Calculated properties

## Al2GeO4 [Ama2]
r2SCAN results
vibrational free energy at 50 K: 81 meV/atom
vibrational free energy at 100 K: 79 meV/atom
vibrational free energy at 200 K: 72 meV/atom
vibrational free energy at 298 K: 58 meV/atom
vibrational free energy at 600 K: -18 meV/atom
vibrational free energy at 1000 K: -173 meV/atom